DFT results

Calculations on Se replacing Cl (Se_{Cl}) (site 2 of 2) in SrTl₂SnCl₆ [No. 146] (substituted fraction x = 1/18) with r²SCAN+rVV10 (remark: doubtful: it relaxed to a cell whose proportions differ from the given one's by over 8%) yield a substitutional energy of 2.4 eV. Calculations on Y replacing La (Y_{La}) in NaCaLaF₆ [No. 143] (substituted fraction x = 1/6) with SevenNet-0 (machine-learned potential) yield a substitutional energy of 0.1 eV. Calculations on W replacing In (W_{In}) in inverse perovskite Sc₃InN (substituted fraction x = 1/8) with revTPSS (remark: doubtful: it includes the strain energy of another functional's geometry) yield a substitutional energy of 3.5 eV. Calculations on Sb substituting for Sn in Sn2GeTe4 [P-1] (1 in 10) with MACE-MPA-0 (machine-learned potential) yield a substitutional energy of 0.2 eV. With PET-OMat-S (machine-learned potential), we obtain for Ni replacing Mn (Ni_{Mn}) in Mn₂Ga₅ [No. 127] (substituted fraction x = 1/12) a substitutional energy of 0.1 eV. With DFT-r2SCAN, we obtain for Ta replacing Nb (Ta_{Nb}) (site 2 of 5) in Nb₅CrCN₅ [No. 6] (substituted fraction x = 1/10) (remark: not the ground state) a substitutional energy of 0.1 eV. With r²SCAN+SOC, we obtain for Li replacing Ag (Li_{Ag}) (next to 3 In and 6 Sr) in SrAgIn [No. 157] (substituted fraction x = 1/9) (remark: doubtful: it includes the strain energy of another functional's geometry) a substitutional energy of 0.4 eV. Calculations on Ag substituting for Rh in Hf3RhCu2Al3 [P31m] (1 in 6) with mBEEF (remark: doubtful: it includes the strain energy of another functional's geometry) yield a substitutional energy of 2.1 eV. Calculations on B replacing C (B_{C}) (site 2 of 3) in Nb₈C₃N₅ [No. 38] (substituted fraction x = 1/6) with r²SCAN+D3(BJ)-ATM yield a substitutional energy of 1.5 eV. With DFT-HSE06, we obtain for Cd replacing Sb (Cd_{Sb}) in Cu₃SbS₄ [No. 31] (substituted fraction x = 1/4) a substitutional energy of 1.4 eV. With DFT-r2SCAN, we obtain for Ta replacing Zr (Ta_{Zr}) in Zr₂Co₃Si₄ [No. 14] (substituted fraction x = 1/8) (remark: doubtful: it includes the strain energy of another functional's geometry) a substitutional energy of 0.9 eV. Calculations on In replacing Pd (In_{Pd}) (11-fold site) in Ca₂Pd₆Ga [No. 12] (substituted fraction x = 1/24) with PET-OMat-S (machine-learned potential) yield a substitutional energy of -0.2 eV. Calculations on Ga substituting for Al (4-fold site) in La2Pd4ZnAl3 [C222] (1 in 9) with DFT-r2SCAN yield a substitutional energy of 0.0 eV. Calculations on Fe replacing Al (Fe_{Al}) (site 2 of 3) in ordered In₀.₆₂₅Al₀.₃₇₅As [No. 8] (substituted fraction x = 1/6) with DFT-r2SCAN yield a substitutional energy of 2.0 eV. Calculations on Pb substituting for In (site 2 of 2) in In4Al3Sb7 [Imm2] (1 in 8) with r²SCAN+rVV10+SOC (remark: doubtful: it includes the strain energy of another functional's geometry) yield a substitutional energy of 1.2 eV. Calculations on Cu replacing Mg (Cu_{Mg}) in Mg₃RhPd₂Ga₃ [No. 189] (substituted fraction x = 1/9) with DFT-HSE06 yield a substitutional energy of 0.8 eV. With DFT-HSE06, we obtain for Zr replacing Ti (Zr_{Ti}) in TiAgZn₆ [No. 123] (substituted fraction x = 1/4) a substitutional energy of -0.4 eV. Calculations on S substituting for N in Ti3InN [Cmmm] (1 in 6) with vdW-DF2 (remark: doubtful: it includes the strain energy of another functional's geometry) yield a substitutional energy of 1.7 eV. With DFT (LDA), we obtain for Si replacing Al (Si_{Al}) in BaAl [No. 166] (substituted fraction x = 1/14) (remark: doubtful: it includes the strain energy of another functional's geometry) a substitutional energy of -0.8 eV. With DFT-HSE06, we obtain for Mg replacing Pb (Mg_{Pb}) in LaPdPb [No. 157] (substituted fraction x = 1/9) (remark: doubtful: it includes the strain energy of another functional's geometry) a substitutional energy of 0.5 eV. Calculations on S replacing F (S_{F}) in lutetium fluoride [No. 221] (substituted fraction x = 1/24) with SevenNet-l3i5 (machine-learned potential) yield a substitutional energy of 6.2 eV. Calculations on Hg replacing Ga (Hg_{Ga}) in ordered In₀.₇₅Ga₀.₂₅Se [No. 156] (substituted fraction x = 1/4) with PET-OMat-S+D3(BJ) (machine-learned potential) yield a substitutional energy of 0.8 eV. With MACE-MPA-0 (machine-learned potential), we obtain for Nb replacing Hf (Nb_{Hf}) (15-fold site) in Hf₃Se [No. 63] (substituted fraction x = 1/18) a substitutional energy of 0.6 eV. Calculations on Sb replacing Ir (Sb_{Ir}) in RhIr₂Te₆ [No. 12] (substituted fraction x = 1/12) with DFT-r2SCAN yield a substitutional energy of 1.9 eV.